First-principles data

Crystal  Symmetry  System  Method  Remark  Result
sapphire (aluminum(III) oxide)  -  Ge atom occupying an Al lattice site (Ge_Al)  DD-RSH-CAM  a further charge may be stable; this method missed its lab check  most positive thermodynamically stable charge state 1 e; lowest thermodynamically stable charge state -3 e
bixbyite diindium trioxide  -  interstitial N (Nᵢ)  DD-RSH-CAM  a lower state may be missing; a further charge may be stable; this method missed its lab check  most positive thermodynamically stable charge state 3 e; lowest thermodynamically stable charge state 0.00 e
disilicon dinitride oxide  Cmc2₁  interstitial Fe (Feᵢ)  HSE06  a lower state may be missing; this method missed its lab check  most positive thermodynamically stable charge state 2 e; lowest thermodynamically stable charge state -3 e
α-diantimony tritelluride  -  Cl atom occupying a Te lattice site (Cl_Te), at the 3a Wyckoff position with 6 Sb nearest neighbours, average distance 3.17 Å  HSE06  this method missed its lab check  most positive thermodynamically stable charge state 1 e; lowest thermodynamically stable charge state 0.00 e
ferroelectric LiNbO3  R3c  Si on O's site  HSE06  a further charge may be stable  most positive thermodynamically stable charge state 6 e
ordered Hf₀.₅Zr₀.₅O₂  P2₁  Ge atom occupying a Zr lattice site (Ge_Zr), ordered phase of the alloy  DD-RSH-CAM  the carriers may be the host's own; a charge may not be stable  most positive thermodynamically stable charge state 2 e
alpha-AlF3  R-3c  interstitial Mo  HSE06  a lower state may be missing; the carriers may be the host's own; a charge may not be stable; this method missed its lab check  most positive thermodynamically stable charge state 4 e
zincblende gallium(III) antimonide  F-43m  Zn atom occupying a Ga lattice site (Zn_Ga)  DD-RSH-CAM  this method missed its lab check  most positive thermodynamically stable charge state 0.00 e; lowest thermodynamically stable charge state -1 e
alpha-SnO  P4/nmm  interstitial Ti  DD-RSH-CAM  a lower state may be missing; a further charge may be stable; this method missed its lab check  most positive thermodynamically stable charge state 2 e; lowest thermodynamically stable charge state 0.00 e
ferroelectric lithium metatantalate  -  Gd atom occupying a Li lattice site (Gd_Li)  r²SCAN with HSE06 band edges  a further charge may be stable  most positive thermodynamically stable charge state 2 e; lowest thermodynamically stable charge state 1 e
cubic gallium monoarsenide  -  Zn atom occupying a Ga lattice site (Zn_Ga)  r²SCAN with HSE06 band edges  this method missed its lab check  most positive thermodynamically stable charge state 0.00 e; lowest thermodynamically stable charge state -1 e
zinc telluride  F-43m  Re atom occupying a Zn lattice site (Re_Zn)  HSE06  -  most positive thermodynamically stable charge state 1 e; lowest thermodynamically stable charge state -2 e
zincblende indium monoarsenide  -  Li atom occupying an In lattice site (Li_In)  HSE06  a further charge may be stable; this method missed its lab check  most positive thermodynamically stable charge state 0.00 e; lowest thermodynamically stable charge state -2 e
HfSiO4  I41/amd  La on Si's site  DD-RSH-CAM  this method missed its lab check  most positive thermodynamically stable charge state 3 e; lowest thermodynamically stable charge state -1 e
zincblende indium monophosphide  F-43m  Cl atom occupying a P lattice site (Cl_P)  DD-RSH-CAM  a further charge may be stable  most positive thermodynamically stable charge state 2 e; lowest thermodynamically stable charge state 0.00 e
CuAu-ordered Ga₀.₅Al₀.₅As  -  Zr atom occupying an Al lattice site (Zr_Al), ordered phase of the alloy  HSE06  this method missed its lab check  most positive thermodynamically stable charge state 1 e; lowest thermodynamically stable charge state 0.00 e
zincblende BP  -  substitutional copper on the boron site  r²SCAN with HSE06 band edges  this method missed its lab check  most positive thermodynamically stable charge state 1 e; lowest thermodynamically stable charge state -2 e
Sn on P's site in free-standing monolayer phosphorene  -  -  dielectric-dependent range-separated hybrid r²SCAN  a charge is only barely stable  maximum stable defect charge q_max 1 e; minimum stable charge state -1 e
2H-moly disulfide  -  vanadium atom occupying a Mo lattice site  DD-RSH-CAM  this method missed its lab check  most positive thermodynamically stable charge state 0.00 e; lowest thermodynamically stable charge state -1 e
polar orthorhombic hafnium(IV) oxide  Pca2₁  F atom occupying an O lattice site (F_O), substitutional site 4a, first coordination shell 3 × Hf and 1 × O, average site-to-neighbour distance 2.21 Å  HSE06  a further charge may be stable; this method missed its lab check  most positive thermodynamically stable charge state 1 e; lowest thermodynamically stable charge state -1 e
polar orthorhombic zirconium(IV) oxide  -  vanadium atom occupying a Zr lattice site  DD-RSH-CAM  this method missed its lab check  most positive thermodynamically stable charge state 1 e
cubic BAs  F-43m  Ge on As's site  HSE06  not checked against measurements  most positive thermodynamically stable charge state 0.00 e; lowest thermodynamically stable charge state -1 e
diarsenic triselenide  C2/m  Mo atom occupying an As lattice site (Mo_As), at the 4i position with 6 Se nearest neighbours at 2.68 Å on average  DD-RSH-CAM  a further charge may be stable; this method missed its lab check  most positive thermodynamically stable charge state 1 e; lowest thermodynamically stable charge state 0.00 e
YAl3N4  Cm  interstitial F, an ordered alloy  DD-RSH-CAM  a lower state may be missing; the guest may have taken a host atom's site; a further charge may be stable; this method missed its lab check  most positive thermodynamically stable charge state 2 e
4H-carborundum  P6₃mc  Be atom occupying a C lattice site (Be_C), at the 2a Wyckoff position with 4 Si nearest neighbours, average distance 1.89 Å  HSE06  a further charge may be stable  most positive thermodynamically stable charge state 4 e; lowest thermodynamically stable charge state -2 e
2H-WSe2  P63/mmc  Rh on W's site  HSE06  -  most positive thermodynamically stable charge state 1 e
Y substitutional at the Se site of freestanding single-layer 1T-PtSe₂  -  -  HSE06  -  maximum stable defect charge q_max 1 e; minimum stable charge state -1 e
monoclinic gallium sesquioxide  -  P atom occupying a Ga lattice site (P_Ga), at the 4i position with 4 O nearest neighbours at 1.85 Å on average  r²SCAN with HSE06 band edges  a further charge may be stable  most positive thermodynamically stable charge state 2 e; lowest thermodynamically stable charge state 0.00 e
wurtzite aluminium nitride  -  Be atom occupying an Al lattice site (Be_Al)  DD-RSH-CAM  a further charge may be stable; this method missed its lab check  most positive thermodynamically stable charge state 0.00 e; lowest thermodynamically stable charge state -1 e
GeAsSe  Pnna  interstitial N (Nᵢ)  HSE06  a lower state may be missing; a charge may not be stable; a further charge may be stable; this method missed its lab check  most positive thermodynamically stable charge state 1 e
gamma-indium(II) selenide  -  C atom occupying a Se lattice site (C_Se), at the 3a Wyckoff position with 3 In nearest neighbours, average distance 2.65 Å  HSE06  a further charge may be stable  most positive thermodynamically stable charge state 0.00 e; lowest thermodynamically stable charge state -1 e
ordered InAs₀.₂₅P₀.₇₅  P-43m  Si atom occupying a P lattice site (Si_P), ordered phase of the alloy  HSE06  not checked against measurements  most positive thermodynamically stable charge state 0.00 e; lowest thermodynamically stable charge state -1 e